Compound; Space group; Method; Result
Na2UTiN4; P2/m, No. 10; DFT (r2SCAN); "nearest-neighbour Ti–N distance 2.05 Å; nearest-neighbour U–N distance 2.09 Å; nearest-neighbour Na–N distance 2.52 Å"
MnGa2Br8; C2/m; r2SCAN+U+rVV10; "Pugh's ductility index (B/G) 1.96; longitudinal acoustic velocity 2.14 km s⁻¹; speed of sound (transverse waves) 1.18 km s⁻¹; average sound velocity 1.32 km s⁻¹; T_D 125 K; κ_L,min 0.26 W/m-K"